Simulation summary

(11-20) 180° domain wall in wurtzite Al₀.₇₅₀Y₀.₂₅₀N, armchair inversion domain boundary, single random configuration of 240 sites by r2SCAN+rVV10 -> lattice constant a (of a single domain) 3.282 Å, lattice constant c (of a single domain) 5.138 Å